Task: estimate the HSE06 result for the neutral v_Sc defect in tetragonal ScTiO (space group No. 129) (cell size N_atoms = 24).
Answer: N(E) within ~0.4 eV of EF 0.424 states/eV per atom

Task: estimate the GAM result for the (010) monoclinic Rb2P2MnS6 surface (space group No. 14) (6.1 Å thick).
Answer: magnetization M 0.45 μB per atom

Task: estimate the HSE06 result for rhombohedral ordered PbIn0.5Ga1.5O4 (space group No. 166).
Answer: ρ 7.805 g cm⁻³, mean nearest-neighbour (NN) spacing 2.072 Å, unit-cell parameter a 6.163 Å, cell length c 16.81 Å, mean nearest-neighbour (NN) distance of indium for a coordination number of 6 2.235 Å and mean nearest-neighbour (NN) distance of gallium for a coordination number of 6 2.035 Å

Q: What does HSE06+BSE give for the (001) orthorhombic Ca2MgO3 surface (space group No. 71) (4.9 Å thick)?
A: The electron–hole binding energy of the lowest direct excitonic state is 1.433 eV and the lowest bright exciton energy is 1.243 eV.

Q: What does r2SCAN give for the Bi_Te defect (site 1 of 5) in monoclinic ordered Mg0.25Cd0.5Zn0.25Te (space group No. 5) (site fraction 1/16)?
A: The substitutional energy is 2.36 eV.

Task: estimate the r2SCAN result for a neutral Pb vacancy in PbHfO3 (space group Ima2) (30-atom cell).
Answer: average outward breathing displacement of the defect's nearest neighbours 0.076 Å and max. displacement of host atoms 0.715 Å

Q: What does SOGGA give for the neutral v_Ta defect (site 1 of 2) in orthorhombic Ta3Mo (space group No. 71) (36-atom cell, Ta-rich growth conditions) (remark: doubtful: it includes the strain energy of another functional's geometry)?
A: The defect formation energy is 4.80 eV.

Q: What does HSE12s give for the (11-20) trigonal CsYSnCl6 surface (space group No. 149) (10.8 Å thick)?
A: The calculated E_gap is 4.67 eV.

Task: estimate the r2SCAN result for a neutral Pt-on-Ni antisite (site 2 of 2) in PtNi6Ge (space group P-6m2) (24-atom cell) (remark: doubtful).
Answer: total spin moment per cell 8.943 μ_B

Task: estimate the HSE06 result for the (11-20) rhombohedral LuLaO2 surface (space group No. 166) (8.4 Å thick).
Answer: calculated E_gap 0.00 eV

Task: estimate the HSE06 result for the (101) tetragonal LaNi4Ge2 surface (space group No. 140) (10.5 Å thick).
Answer: N(E) within ~0.2 eV of EF 0.443 states/eV per atom

Q: What does HSE03 give for monoclinic ordered RhPSe0.5S0.5 (space group No. 4)?
A: The onset of the high-absorption region (α ≥ 10/μm) is 2.294 eV, the reflectance (589 nm) is 44.72 %, the refractive index at 589 nm is 5.036, the k (589 nm) is 0.098, the refractive index at 193 nm is 1.924 and the k (193 nm) is 2.516.

Q: What does HSEsol give for the neutral Ar_i defect in tetragonal Ba4ZnAl (space group No. 123) (cell size N_atoms = 24)?
A: The N(E) within ~0.4 eV of EF is 0.727 states/eV per atom.

Task: estimate the PET-OMat-S (machine-learned potential) result for the (10-11) surface of Li2CaAg2P2 (space group R-3m) (7.3 Å film).
Answer: surface formation energy 0.80 J m-2

Task: estimate the r²SCAN0 result for monoclinic La4Ag2As4SO (space group No. 8).
Answer: calculated E_gap 1.40 eV

Task: estimate the PET-OMat-S (machine-learned potential) result for tetragonal Sc5IrNi4 (space group No. 123).
Answer: V/N 16.1 Å³/atom

Task: estimate the PBEsol result for a (110)-oriented slab of Mn2CoZn (thickness ~8 Å, Hg replacing the outermost Zn atoms) (remark: doubtful).
Answer: mean nearest-neighbour (NN) spacing 2.411 Å, thickness d from the bottommost to the topmost atom 8.066 Å and nearest-neighbour distance from a substitution site to the rest of the slab 2.663 Å

Task: estimate the r2SCAN result for the Sc_Nb defect (6-fold site) in tetragonal Nb3B2 (space group No. 127) (site fraction 1/18).
Answer: substitutional energy 1.12 eV

Task: estimate the GAM result for the neutral Va_Ir defect in tetragonal V7Ir (space group No. 139) (32-atom cell, V-rich growth conditions) (remark: doubtful: it includes the strain energy of another functional's geometry).
Answer: defect formation energy 4.19 eV

Q: What does r2SCAN give for rhombohedral AgCu3Al3 (space group No. 160)?
A: The unit-cell parameter a is 2.751 Å, the cell length c is 45.54 Å, the ρ is 6.334 g cm⁻³, the mean nearest-neighbour (NN) spacing is 2.615 Å and the minimum atomic pair distance r_min is 2.492 Å.

Q: What does HSE06 give for rhombohedral Ti6HfCN6 (space group No. 160)?
A: The formation energy is -1.70 eV atom⁻¹.

Q: What does HSE12 give for the N_P defect in triclinic LiMnPO5 (space group No. 2) (site fraction 1/4)?
A: The calculated maximum bandgap in the neighbourhood of the Fermi energy is 3.127 eV, the calculated highest occupied to lowest unoccupied eigenvalue gap is 3.127 eV, the total spin moment per cell is 0.000 μ_B and the maximum spin magnetic moment on a single atom is 2.603 μ_B.

Task: estimate the PBEsol result for cubic RhAg7 (space group No. 225).
Answer: N(E) within ~0.4 eV of EF 0.480 states/eV per atom

Task: estimate the HISS result for the (10-10) rhombohedral MgYPd4Sn2 surface (space group No. 166) (6.7 Å thick).
Answer: E_vac − EF 3.87 eV

Task: estimate the r²SCAN-L result for tetragonal Al2TeSe4 (space group No. 87).
Answer: calculated maximum bandgap in the neighbourhood of the Fermi energy 1.557 eV and calculated highest occupied to lowest unoccupied eigenvalue gap 1.557 eV

Task: estimate the SCAN0 result for the Be_Bi defect (3-fold site) in laitakarite (Bi4Se3) (space group No. 166) (site fraction 1/16) (remark: doubtful).
Answer: total spin moment per cell 0.000 μ_B and maximum spin magnetic moment on a single atom 0.000 μ_B

Q: What does HSE06 give for P substituting for N (site 3 of 4) in Sr2NbN3 (space group C2/c) (1 in 12)?
A: The calculated maximum bandgap in the neighbourhood of the Fermi energy is 2.862 eV and the calculated highest occupied to lowest unoccupied eigenvalue gap is 2.862 eV.

Q: What does r2SCAN give for orthorhombic Al3N2P (space group No. 36)?
A: The formation energy is -1.22 eV atom⁻¹.

Task: estimate the B1WC result for the neutral v_Li defect in tetragonal Li4NpO5 (space group No. 87) (cell size N_atoms = 30) (remark: doubtful).
Answer: calculated maximum bandgap in the neighbourhood of the Fermi energy 1.665 eV

Q: What does PBE0@PBE give for the neutral Bi_Sb defect in a sheet of BiSbTe3 (cell size N_atoms = 20)?
A: The electron affinity (EA) is 3.94 eV.

Q: What does PET-MAD-S 1.6 (machine-learned potential) give for the neutral v_Ca defect in tetragonal ordered Sr0.5Ca0.5RuGe (space group No. 99) (supercell size: 24 atoms, reference: pure elements)?
A: The defect formation energy is 2.16 eV.

Q: What does SOGGA give for the Pb_Ta defect in tetragonal ordered Hf0.5Ti0.5TaGe (space group No. 107) (site fraction 1/10)?
A: The N(E) within ~0.4 eV of EF is 0.526 states/eV per atom.